First-principles data

An In atom (neighbours O at 2.01, 2.11, 2.16 and 2.30 Å; H at 1.75 Å; nearest metal Ga at 3.01 Å; 1.75 Å from the defect) at an O vacancy holding one H (charge -1; as H on metal; the missing O was bonded to 3 In and 1 Zn; nearest metals Zn at 1.6 Å, In at 2.0 Å, In at 2.3 Å, In at 2.5 Å and Ga at 3.6 Å) in amorphous-phase InGaZnO₄ was studied in DFT (r2SCAN) (remark: such values missed their lab check, which had only other elements; a learned potential made the glass; metals trap two of the electrons, and in HSE06 such forms are almost never as stable as charge +1), where its quadrupole coupling C_Q of ¹¹⁵In equals -279 MHz and its field-gradient asymmetry η equals 0.42.